Calculated properties

According to AM05, neutral C at an interstitial site in Pd₅CuSe₈ [I4̄m2] (28 atoms per supercell) has a density of states N(E) averaged over approximately EF ± 0.4 eV of 0.487 states/eV per atom.
At the WC level, substitutional S on the Se site (next to 4 Rh) in MnRh₅Se₈ [I4̄m2] (1 out of 16) shows a density of states N(E) averaged over approximately EF ± 0.4 eV of 0.514 states/eV per atom, a spin polarization near the Fermi level of 7.13 %, a total magnetic moment per cell of 4.791 μB and a largest local magnetic moment (spin contribution) of 3.203 μB.